1. In0.625Al0.375As/In0.25Ga0.75As on InP(001): HSE06 + SOC conduction-band offset (In0.25Ga0.75As minus In0.625Al0.375As) -0.289 eV, valence-band offset (In0.625Al0.375As minus In0.25Ga0.75As) -0.251 eV, calculated bandgap of In0.625Al0.375As 1.149 eV, calculated bandgap of In0.25Ga0.75As 0.609 eV
2. Ta3Au deposited on Si(111): r2SCAN meta-GGA specific interface energy γi 0.55 J m-2
3. Fm-3m Co(111) on P-3m1 CaI2(0001): r2SCAN+rVV10 with HSE06 band edges (remark: this method failed a lab check: a barrier's change between two metals on one substrate) n-type Schottky barrier height 0.88 eV, p-type Schottky barrier height 3.39 eV
4. TaZr in contact with HfO2: r2SCAN with HSE06 band edges (remark: a learned potential made the glass; doubtful) p-type Schottky barrier height 4.314 eV